Computed values

ilmenite-type CuVO3 [R-3, #148]; hybrid DFT (HSE06); ΔH_f: -1.78 eV per atom
Sb2SeS2, two-dimensional crystal, +3% equibiaxial in-plane strain; DFT (PBEsol); electron affinity (EA): 4.56 eV
orthorhombic CH2ClI [Pna2_1, #33], -0.5% (001) biaxial strain; DFT (r2SCAN); m_h* (harmonic average over directions): 2.653 m₀
monoclinic Cd2Ge3O8 [C2/m, #12], +1.2% axial strain in the [100] direction; DFT (r2SCAN); strain energy E_s: 0.682 meV atom⁻¹; uniaxial tensile stress (negative in compression): 1.959 GPa
rhombohedral Sr2OsBiO6 [R-3, #148], lattice parameters set to Ba2OsBiO6 values; TASK; maximum site-projected spin moment: 2.362 Bohr magnetons
triclinic Si4AsN3O2 [P1, #1], P1 atomic arrangement with 42% mixed pairs; HSE12; calculated bandgap: 4.74 eV
Ruddlesden-Popper Ba2ZrO4 [I4/mmm, #139]; DFT (PBEsol); threshold energy for strong absorption (10 per micrometer): 4.187 eV; R(589 nm): 14.99 %; optical constant n at 589 nm: 2.264; imaginary refractive index (589 nm): 0.000; optical constant n at 193 nm: 2.157; imaginary refractive index (193 nm): 1.131
tetragonal LiAgIn2Se4 [I-4, #82], -1% (100) biaxial strain; DFT (r2SCAN); m_h* (harmonic average over directions): 0.461 m₀; strain energy E_s: 0.693 meV atom⁻¹; average in-plane normal stress (+ tensile, − compressive): -0.417 GPa
Rb2CoF4 [I4/mmm], spins alternating (110) planes; DFT (r2SCAN) (remark: doubtful: it includes the strain energy of another functional's geometry); relative energy (reference: run with ferromagnetic initial moments): 5.59 meV per Co atom
trigonal W2Ir3Ru3 [P-3m1, #164]; SCAN; calculated bandgap: 0.00 eV
monoclinic Rb2LaBiS4 [P2/m, #10], at 1 GPa; hybrid DFT (HSE06); calculated direct band gap: 2.935 eV; m_h* (harmonic average over directions): 0.654 m₀
hexagonal BaMoSe3 [P6_3/mmc, #194]; DFT (PBEsol); total magnetic moment per atom: 0.26 μB per atom